DFT results

r2SCAN+rVV10 run on acetic acid adsorbed on bare β-Mo2N(001), adsorbed without dissociation, 0.69/nm² (remark: the surface is metastable, as it has a lower form) finished: shortest C-Mo bond length between adsorbate and surface = 2.27 Å, shortest O-Mo bond length between adsorbate and surface = 2.18 Å, largest change in C–O bond distance upon adsorption = 0.203 Å, largest adsorption-induced change in C-C bond length = 0.017 Å, largest change in C–H bond distance upon adsorption = 0.008 Å
HSE06 on r2SCAN geometries run on amorphous In-Ga-Zn oxide (In:Ga:Zn = 2:2:1), H atom (of a hydroxyl; nearest O at 0.986 and 1.67 Å; its O has In at 2.23 Å (which has 6 O), In at 2.25 Å (6 O)) at interstitial H (charge -1; as a hydroxyl; nearest metals Ga at 2.3 Å, In at 2.6 Å, In at 2.7 Å, Ga at 2.7 Å and In at 2.9 Å) (remark: such values missed their lab check, which had only other elements; a learned potential made the glass; the structure isn't a minimum in HSE06; metals trap two of the electrons, and in HSE06 such forms are almost never as stable as charge +1) finished: ²H quadrupole coupling constant C_Q = 0.221 MHz, quadrupolar asymmetry = 0.05
HSE06 ΔSCF on r2SCAN geometries run on BN (F-43m), C on N's site next to a vacancy of N, charge 0, atom: B with 1 C at 1.51 Å and 2 N at 1.52 Å, 1.5 Å from the defect (remark: such values missed their lab check, which had only other elements) finished: B 1s binding energy shift with respect to the pristine bulk = -1.27 eV
LAK on r2SCAN geometries run on low-density non-crystalline InGaZnO₄ (mass density 5.53 g/cm³), O atom (bonded to 1 Ga and 2 Zn; 2.67 Å from the defect) at an O vacancy holding one H (charge -1; as H on metal; the missing O was bonded to 2 In and 1 Zn; nearest metals Zn at 1.7 Å, In at 1.7 Å, In at 2.3 Å, Zn at 3.2 Å and In at 3.3 Å) (remark: such values missed their lab check; a learned potential made the glass; metals trap two of the electrons, and in HSE06 such forms are almost never as stable as charge +1) finished: ¹⁷O NMR quadrupolar coupling parameter C_Q = 4.77 MHz
r2SCAN+rVV10//rev-vdW-DF2 run on decomposition of adsorbed SiBr₂I to adsorbed SiBrI and adsorbed Br on silicon-terminated HfSi(210) (indexed with b < c < a) (remark: not checked against measurements) finished: reaction energy with each species adsorbed separately = -0.41 eV
r2SCAN on HSE06 geometries run on diamond cubic Si (Fd-3m), B on Si's site next to interstitial Si, charge 0, spin 1/2, about Cs symmetry, nucleus: Si with 4 Si at 2.33 to 2.36 Å, 3.25 Å from the atom with the most spin (remark: this charge is never the stable one) finished: Voronoi spin population of the atom = 0.138 electrons
RPBE//rev-vdW-DF2 run on Si-terminated MoSi₂(101̄1) slab (hexagonal bulk structure) with Mo(CH₃NCH₂) adsorbed (remark: the same calculation in rev-vdW-DF2 missed its lab check) finished: formation energy taking Mo(s), CH₄(g), NH₃(g) and H₂(g) as the reference states = 2.84 eV
rev-vdW-DF2 run on CH₃CHCH₂(ads) → CH₃CHCH(ads) + H(ads) on the Ru(0001) surface finished: length of the breaking C-H bond in the transition state = 1.56 Å, absolute value of the transition-state imaginary frequency, frozen slab = 812 1/cm, q_ads(TS), net Bader charge = -0.37 e, ZPE correction to Ea,fwd = -0.13 eV